Calculated properties

At the Boltzmann equation in PET-MAD, on a structure that the potential relaxed and DFT didn't level, lanthanum sesquiselenide (No. 167) (temperature: 300) shows a coherence (tunnelling) conductivity normalised to total κL at 300 K (BTE, MLIP force constants) of 9 %, a Γ_4ph/Γ_total of heat-carrying modes (300 K, BTE, ML potential) of 8 % and a Λ50 at 300 K (phonon BTE, MLIP) of 22.5 nm. At the an optimally tuned hybrid (PBE-based, with a spin-orbit correction) level, Tl4HgI6 (P4/mnc) shows a calculated energy difference ΔEg between the smallest direct and fundamental band gaps using the optimally tuned (OT) hybrid of 0.00 eV. According to r2SCAN meta-GGA, sodium hydride (No. 194) has a mass per unit volume of 1.45 g/cm³, a formation energy with respect to competing phases of 23 meV/atom and a cohesive energy (E_coh) of 1.98 eV atom⁻¹. In experiments on NaH (Fm-3m), the density is 1.36 g/cm³ (298 K) and the cohesive energy is 1.98 eV per atom. At the r2SCAN+rVV10, from the Fermi surface level, Zr3O (zirconium oxide) (No. 167) shows a mean intraband plasma frequency of 2.12 eV.